{"formula": "HfCp2Cl2 adsorbed on α-cristobalite SiO2(101) with 4.9 single silanols per nm²", "case": "coverage 0.61 per nm², intact", "xc": "RPBE-D3//r2SCAN+rVV10", "remark": "the same calculation in r2SCAN+rVV10 missed its lab check", "adsorption energy (negative if bound) [eV]": -0.78}